dissociation of adsorbed CO into C* and O* on Ir(100) | harmonic transition-state theory on r2SCAN+rVV10//rev-vdW-DF2 (remark: the same calculation in rev-vdW-DF2 missed its lab check on barriers) | decadic logarithm of the forward rate coefficient in s⁻¹ at 200 °C -11.0 | decadic logarithm of the forward rate coefficient in s⁻¹ at 300 °C -7.1 | decadic logarithm of the forward rate coefficient in s⁻¹ at 400 °C -4.3 | common logarithm of the rate constant of the back reaction in s⁻¹ per site, at 300 °C and unit coverages -0.8 | log10 of the reaction probability per incident gas molecule at 300 °C -1.5
SiH(CH3)3* → SiH(CH3)2* + CH3* on Ru(0001) precovered with 5.9 Cl atoms/nm², supercell area of 1.02 nm² | harmonic transition-state theory on optB88-vdW//rev-vdW-DF2 (remark: the same calculation in rev-vdW-DF2 missed its lab check on clean surfaces' barriers; the barrier may be too high, as the path starts above the reactants' lowest state; only an estimate, as no saddle converged; may be too fast, as any rise to the separated fragments isn't counted) | decadic logarithm of the forward rate coefficient in s⁻¹ at 200 °C 2.0 | decadic logarithm of the forward rate coefficient in s⁻¹ at 300 °C 3.5 | decadic logarithm of the forward rate coefficient in s⁻¹ at 400 °C 4.6